Computed values

DFT (PBEsol) gives SrMg₇P (I4mm) a theoretical density of 2.29 g cm⁻³ and a density of states at the Fermi energy of 0.38 per eV per atom.
GW (G₀W₀@r2SCAN) gives SbOBr (Ama2) (start: r²SCAN) a calculated energy gap of 3.42 eV.